Formula, Space group, Theory, Result
RbFeOsO₆, #149, r2SCAN+U, volume 16.2 Å³/atom
Ga₂Al₂Sn, #127, r2SCAN, absorption of a small sphere in water (400 to 700 nm) 2.6 μm²/μm³; absorption of a small sphere in water (700 to 1350 nm) 0.62 μm²/μm³